With LAK on r2SCAN geometries, we obtain for an O atom (bonded to 1 In, 1 Ga and 1 Zn; 3.56 Å from the defect) at an O vacancy with one H 3.1 Å away (charge -1; as H on metal; the missing O was bonded to 2 Ga and 1 Zn; the metals nearest to the vacant site are In at 1.8 Å, Zn at 2.1 Å, Ga at 2.7 Å, In at 3.0 Å and Ga at 3.1 Å) in amorphous In-Ga-Zn-O (In:Ga:Zn = 1:1:2) (remark: such values missed their lab check; a learned potential made the glass; it may ionize in a larger cell; metals trap two of the electrons, and in HSE06 such forms are almost never as stable as charge +1) a quadrupole coupling C_Q of ¹⁷O of 4.54 MHz. Calculations on an O atom (bonded to 2 In and 2 Zn; 3.35 Å from the defect) at an O vacancy (charge +2; the missing O was bonded to 2 In and 2 Zn; nearest metals Zn at 2.3 Å, In at 2.4 Å, In at 2.4 Å, Zn at 2.7 Å and In at 3.8 Å) in a-InZnO (In:Zn = 5:1) with HSE06 on r2SCAN geometries (remark: such values missed their lab check; a learned potential made the glass) yield a quadrupole coupling C_Q of ¹⁷O of -2.32 MHz. With HSE06 on r2SCAN geometries, we obtain for an O atom (bonded to 4 In; 3.23 Å from the defect) at an O vacancy with one H 3.2 Å away (charge -1; as H on metal; the missing O was bonded to 4 In; the metals nearest to the vacant site are In at 1.8 Å, In at 1.8 Å, In at 2.4 Å, In at 3.8 Å and In at 3.8 Å) in amorphous In-Ga oxide (In:Ga = 3:1) (remark: such values missed their lab check; a learned potential made the glass; metals trap two of the electrons, and in HSE06 such forms are almost never as stable as charge +1; the sign means little, as η is near 1) a quadrupole coupling C_Q of ¹⁷O of -2.35 MHz. Calculations on an O atom (bonded to 2 Ga; 3.78 Å from the defect) at an O vacancy holding one H (charge +1; as H on metal; the missing O was bonded to 2 Ga and 1 Zn; nearest metals Ga at 1.6 Å, Zn at 2.4 Å, Ga at 2.4 Å, Ga at 3.1 Å and Ga at 3.1 Å) in a-GaZnO (Ga:Zn = 2:1) with r2SCAN meta-GGA (remark: such values missed their lab check; a learned potential made the glass) yield a quadrupole coupling C_Q of ¹⁷O of -5.65 MHz and a field-gradient asymmetry η of 0.56. Calculations on an O atom (bonded to 2 In and 2 Zn; 2.97 Å from the defect) at interstitial H (charge +1; as a hydroxyl; nearest metals In at 2.5 Å, In at 2.6 Å, Zn at 2.6 Å, In at 2.7 Å and Zn at 2.7 Å) in amorphous In-Ga-Zn-O (In:Ga:Zn = 5:1:3) with r2SCAN meta-GGA (remark: such values missed their lab check; a learned potential made the glass) yield a quadrupole coupling C_Q of ¹⁷O of 2.78 MHz and a field-gradient asymmetry η of 0.75. Calculations on an O atom (bonded to 1 In and 2 Ga; 3.02 Å from the defect) at an O vacancy holding two H (charge +2; as one H on metal and a hydroxyl; the missing O was bonded to 1 In and 2 Ga; nearest metals Ga at 1.8 Å, In at 2.2 Å, Ga at 2.5 Å, Ga at 3.4 Å and Ga at 3.8 Å) in amorphous In-Ga-Zn-O (In:Ga:Zn = 2:3:1) with LAK on r2SCAN geometries (remark: such values missed their lab check; a learned potential made the glass) yield a quadrupole coupling C_Q of ¹⁷O of 5.63 MHz. With LAK on r2SCAN geometries, we obtain for an O atom (bonded to 1 Ga and 3 Zn; 2.96 Å from the defect) at interstitial H (charge -1; as H on metal; nearest metals Zn at 1.7 Å, Zn at 1.7 Å, Zn at 3.1 Å, Zn at 3.1 Å and Zn at 3.3 Å) in amorphous In-Ga-Zn-O (In:Ga:Zn = 1:3:6) (remark: such values missed their lab check; a learned potential made the glass; usually not the lowest form at this charge; the sign means little, as η is near 1) a quadrupole coupling C_Q of ¹⁷O of -2.08 MHz. With r2SCAN meta-GGA, we obtain for an O atom (bonded to 1 In, 1 Ga and 2 Zn; 2.69 Å from the defect) at an O vacancy holding two H (charge +2; as one H on metal and a hydroxyl; the missing O was bonded to 3 In and 1 Zn; nearest metals In at 2.1 Å, In at 2.3 Å, Zn at 2.3 Å, In at 2.6 Å and Ga at 3.3 Å) in amorphous In-Ga-Zn-O (In:Ga:Zn = 4:1:1) (remark: such values missed their lab check; a learned potential made the glass; the sign means little, as η is near 1) a quadrupole coupling C_Q of ¹⁷O of 2.73 MHz and a field-gradient asymmetry η of 0.91. With HSE06 on r2SCAN geometries, we obtain for an O atom (neighbours Ga at 1.88 Å (which has 4 O), Ga at 1.92 Å (4 O), In at 2.25 Å (5 O); H at 2.25 Å; 2.25 Å from the defect) at interstitial H (charge -1; as H on metal; nearest metals Ga at 1.7 Å, In at 1.8 Å, Ga at 2.3 Å, In at 2.8 Å and Ga at 3.6 Å) in a-InGaO (In:Ga = 1:5) (remark: such values missed their lab check; a learned potential made the glass; usually not the lowest form at this charge) a quadrupole coupling C_Q of ¹⁷O of 6.69 MHz and a field-gradient asymmetry η of 0.13. Calculations on an O atom (bonded to 3 In; 2.59 Å from the defect) at an O vacancy with one H 4.1 Å away (charge -1; as H on metal; the missing O was bonded to 1 In and 2 Ga; the metals nearest to the vacant site are In at 1.6 Å, In at 1.6 Å, In at 2.9 Å, In at 3.2 Å and Ga at 3.5 Å) in amorphous In-Ga oxide (In:Ga = 2:1) with HSE06 on r2SCAN geometries (remark: such values missed their lab check; a learned potential made the glass; metals trap two of the electrons, and in HSE06 such forms are almost never as stable as charge +1) yield a quadrupole coupling C_Q of ¹⁷O of 6.46 MHz. With r2SCAN meta-GGA, we obtain for an O atom (bonded to 3 Ga; 2.60 Å from the defect) at interstitial H (charge -1; as H on metal; nearest metals Ga at 1.5 Å, Ga at 2.5 Å, Ga at 2.8 Å, Ga at 2.9 Å and Ga at 2.9 Å) in amorphous Ga-Zn oxide (Ga:Zn = 5:1) (remark: such values missed their lab check; a learned potential made the glass; usually not the lowest form at this charge; includes a lasting rearrangement of the glass) a quadrupole coupling C_Q of ¹⁷O of 6.40 MHz and a field-gradient asymmetry η of 0.33. Calculations on an O atom (bonded to 1 In and 3 Zn; 3.81 Å from the defect) at interstitial H (charge +1; as a hydroxyl; nearest metals In at 2.5 Å, Zn at 2.5 Å, Zn at 2.6 Å, Zn at 2.8 Å and Zn at 2.8 Å) in a-InZnO (In:Zn = 1:5) with LAK on r2SCAN geometries (remark: such values missed their lab check; a learned potential made the glass; includes a lasting rearrangement of the glass) yield a quadrupole coupling C_Q of ¹⁷O of 1.88 MHz.